Computed values

Calculations on rhombohedral Li6AgZn [R-3m] with DFT-PBE yield an average DOS within approximately ±0.4 eV of the Fermi level of 0.412 states/eV per atom.